First-principles data

PBEsol at r2SCAN's lattice run on wurtzite GaN (P63mc), B on Ga's site next to B on Ga's site, charge +1, C1 symmetry, local vibrational mode: the 2nd highest of 13 found about its light atoms (remark: further local modes may be missing) finished: vibrational frequency in the harmonic approximation = 929 cm-1
r2SCAN+rVV10 run on hydroxylated α-Al₂O₃(0001) (15.3 bridging OH/nm²), band of the antisymmetric C-H stretch of CH3 bonded to Si (the higher in wavenumber of 2 such; 2 modes per cell) at the reacting site after the step O-H* + O-SiMe2(NMe2)* → (O)2SiMe2* + HNMe2 (earlier: SiMe2(NMe2)2 binds at O-H and loses NMe2 as HNMe2), cell area 1.4 nm² (remark: such values missed their lab check in r2SCAN+rVV10; the product may have lower forms) finished: harmonic freq. (intensity-weighted avg.) = 3131 cm-1, anharmonicity-corrected wavenumber (Morse model) = 3004 cm-1, harmonic frequency with H replaced by D = 2314 cm-1
r2SCAN+rVV10 run on uncovered (110) face of molybdenum, band of the wag of H bonded to Mo and Si (2 modes per cell) at the reacting site after the step SiH2Cl2 → SiH2Cl* + Cl*, cell area 1.1 nm² (remark: such values missed their lab check in r2SCAN+rVV10; the product may have lower forms) finished: harmonic freq. (intensity-weighted avg.) = 330 cm-1, harmonic frequency with H replaced by D = 240 cm-1
r2SCAN+rVV10 run on Si(100)-(2×1), with one NH2 and one H on each dimer, and every NH2 on the same side of the row, band of the antisymmetric C-H stretch of CH3 bonded to N (the higher in wavenumber of 2 such; 3 modes per cell) at the reacting site after the step N-H* + Hf(NEtMe)4 → N-Hf(NEtMe)3* + HNEtMe, 1.2 nm² cell (remark: the product may have lower forms) finished: harmonic freq. (intensity-weighted avg.) = 3058 cm-1, anharmonicity-corrected wavenumber (Morse model) = 2923 cm-1, harmonic frequency with H replaced by D = 2259 cm-1
r2SCAN+rVV10 run on β-Si₃N₄(0001) with surface densities of 6.0 nm⁻² for NH₂ and 6.0 nm⁻² for NH, band of the rock of CH3 bonded to N (the lower in wavenumber of 2 such; one mode per cell) at the reacting site after the step N-Hf(NH2)(NEtMe)2* + NH3 → N-Hf(NH2)2(NEtMe)* + HNEtMe (earlier: Hf(NEtMe)4 binds at N-H and loses NEtMe as HNEtMe, then NH3 replaces the grafted group's NEtMe with NH2, releasing HNEtMe), cell area 1.5 nm² (remark: such values missed their lab check in r2SCAN+rVV10; the product may have lower forms) finished: vibrational frequency in the harmonic approximation = 1111 cm-1, harmonic frequency with H replaced by D = 855 cm-1
r2SCAN+rVV10 run on HfO₂(-111) (monoclinic, hydroxylated, terminal OH 2.3/nm², bridging OH 2.3/nm²), band of the Si-C stretch of CH2 bonded to C and Si (one mode per cell) at the reacting site after the step O-H* + Si(nPr)Cl3 → O-Si(nPr)Cl2* + HCl, cell area 1.3 nm² (remark: such values missed their lab check in r2SCAN+rVV10; the product may have lower forms) finished: vibrational frequency in the harmonic approximation = 735 cm-1, harmonic frequency with H replaced by D = 668 cm-1
PBEsol at r2SCAN's lattice run on zinc-blende InP (F-43m), P on In's site next to Sn on In's site, charge +1, Cs symmetry, local vibrational mode: the highest of 11 finished: harmonic frequency calculated in the 64-atom host supercell with one k-point = 388 cm-1
rev-vdW-DF2 run on α-cristobalite SiO₂(101) surface with 4.9 single silanol groups per nm², band of the torsion of OH bonded to Si (one mode per cell) at the reacting site before the step Zn-O-H* + HfCl4 → Zn-O-HfCl3* + HCl (earlier: ZnMe2 binds at O-H and loses Me as CH4, then H2O replaces the grafted group's Me with OH, releasing CH4), cell area 1.6 nm² (remark: such values missed their lab check in r2SCAN+rVV10) finished: vibrational frequency in the harmonic approximation = 921 cm-1
RPBE at r2SCAN's lattice run on 4H-SiC, complex of the C vacancy and P at the Si position (VC–PSi), 4H polytype, charge +2, C3v symmetry, local vibrational mode: the only one, mostly of atoms other than the defect's P, in a phonon gap (remark: its lab check passed, but had no case like this) finished: vibrational frequency in the harmonic approximation = 711 cm-1
r2SCAN+rVV10 run on uncovered (111) face of iridium, band of the antisymmetric Co-C stretch of CH bonded to two C and Co (2 modes per cell) at the reacting site after the step CoCp(CO)2 → Co(C5H5)(CO)* + CO*, cell area 1.0 nm² (remark: such values missed their lab check in r2SCAN+rVV10; the product may have lower forms) finished: harmonic freq. (intensity-weighted avg.) = 359 cm-1, harmonic frequency with H replaced by D = 340 cm-1
rev-vdW-DF2 run on uncovered (0001) face of ruthenium, band of the up-and-down vibration of H bonded to three Ru (mixed with the in-plane vibration of H bonded to three Ru; 3 modes per cell) at the reacting site before the step SiH2* → SiH* + H* (earlier: SiH4 dissociates at its bond to H, then the fragment gives H to the face), cell area 1.0 nm² (remark: such values missed their lab check in r2SCAN+rVV10; one H had left the Si atom beforehand, which the equation doesn't show) finished: harmonic freq. (intensity-weighted avg.) = 1251 cm-1
r2SCAN+rVV10 run on amorphous InGaZnO4 with 6.9 OH per nm², band of the bend of OH bonded to two Zn (one mode per cell) at the reacting site after the step O-H* + O-SiH3* → (O)2SiH2* + H2 (earlier: SiH3(NiPr2) binds at O-H and loses NiPr2 as HNiPr2), 1.2 nm² cell (remark: such values missed their lab check in r2SCAN+rVV10; one small patch, and a learned potential made the glass; the product may have lower forms) finished: vibrational frequency in the harmonic approximation = 772 cm-1
r2SCAN+rVV10 run on Ge(111), with one H on each top Ge atom, gain peak (mostly the antisymmetric N-C stretch of CH3 bonded to N) in the infrared difference spectrum (after less before, reacting groups only, field normal to the surface, 20 cm-1 line width) of the step Ge-H* + Hf(NMe2)4 → Ge-Hf(NMe2)3* + HNMe2, 1.2 nm² cell (remark: the product may have lower forms) finished: vibrational frequency in the harmonic approximation = 1173 cm-1
PBEsol at r2SCAN's lattice run on zinc blende SiGe, complex of the O interstitial and the Ge vacancy (Oᵢ–V_{Ge}), an ordered alloy, charge 0, C2v symmetry, local vibrational mode: the 3rd highest of 5, mostly of atoms other than the defect's O finished: harmonic frequency calculated in the 64-atom host supercell with one k-point = 411 cm-1
DFT-PBEsol run on AlN(10-10), with one OH on each top Al and one H on each top N, band of the antisymmetric deformation of CH3 bonded to Si (6 modes per cell) at the reacting site after the step O-H* + SiMe3(NMe2) → O-SiMe3* + HNMe2, 0.9 nm² cell (remark: the product may have lower forms) finished: harmonic freq. (intensity-weighted avg.) = 1396 cm-1